Computed values

| crystal | symmetry | method | remark | net spin moment [μB/atom] |
|---|---|---|---|---|
| monoclinic MoAs<sub>23</sub>Te<sub>12</sub>Se<sub>24</sub> | Pm | r2SCAN+rVV10 | - | 0.0 |
| tetragonal LaSCl (lanthanum sulfide chloride) | P4/nmm | r2SCAN meta-GGA | - | 0.0 |
| trigonal ZnGa<sub>3</sub>Ge<sub>2</sub>As<sub>3</sub>Te | P-3m1 | r2SCAN meta-GGA | - | 0.0 |
| monoclinic Bi<sub>2</sub>Zr<sub>6</sub>O<sub>15</sub> | P2<sub>1</sub> | r2SCAN meta-GGA | - | 0.0 |
| monoclinic Pb<sub>2</sub>Ta<sub>2</sub>O<sub>7</sub> (lead pyrotantalate) | C2 | r2SCAN+rVV10 | - | 0.0 |
| tetragonal HfTi<sub>4</sub>Re<sub>3</sub>Cd<sub>2</sub> | P4mm | r2SCAN+rVV10 | the magnetic order is undecided | 0.1 |
| orthorhombic Ni<sub>2</sub>Pb<sub>3</sub>Bi<sub>4</sub> | Pmn2<sub>1</sub> | r2SCAN meta-GGA | - | 0.0 |
| orthorhombic dinickel germanide | - | r2SCAN meta-GGA | - | 0.0 |
| tetragonal BiNb<sub>6</sub>O<sub>10</sub>(AsO<sub>4</sub>)<sub>5</sub> | P-4 | r2SCAN+rVV10 | - | 0.0 |
| Co12Ni17 | I-43m | r2SCAN meta-GGA | - | 1.2 |
| W2AlB2 | P42/nmc | r2SCAN meta-GGA | - | 0.0 |
| CsBS4 | P4/ncc | r2SCAN+rVV10 | - | 0.0 |
| trigonal Al<sub>8</sub>Cr<sub>3</sub>Te<sub>16</sub> | P-3m1 | r2SCAN+rVV10 | the magnetic order is undecided | 0.4 |
| rhombohedral TlMn<sub>15</sub>S<sub>15</sub>Cl | R3m | HSE06 hybrid DFT | - | 0.2 |
| triclinic NaLi<sub>3</sub>WO<sub>5</sub> | P-1 | r2SCAN meta-GGA | - | 0.0 |
| monoclinic KNbO<sub>3</sub> (potassium niobate) | C2/c | DFT (PBEsol) | - | 0.0 |
| monoclinic Ba<sub>2</sub>Sr(O<sub>2</sub>)<sub>3</sub> | C2/m | r2SCAN meta-GGA | - | 0.0 |
| rhombohedral NaMgZnBeScSe<sub>5</sub> | R3m | r2SCAN meta-GGA | - | 0.0 |
| tetragonal LuPaO<sub>4</sub> | P4/mmm | r2SCAN meta-GGA | - | 0.0 |
| hexagonal La<sub>23</sub>Ti | P6<sub>3</sub>/mcm | r2SCAN meta-GGA | - | 0.0 |
| trigonal Ta<sub>3</sub>AuC<sub>2</sub> | P-3m1 | r2SCAN meta-GGA | - | 0.0 |
| rhombohedral MgZrS<sub>3</sub> | R-3 | r2SCAN+rVV10 | - | 0.0 |
| monoclinic Na<sub>3</sub>Li<sub>4</sub>SrAg<sub>2</sub>Mg<sub>2</sub>Te<sub>8</sub> | Pm | r2SCAN meta-GGA | - | 0.0 |
| Al9O12(AsO4) | P21 | r2SCAN meta-GGA | - | 0.0 |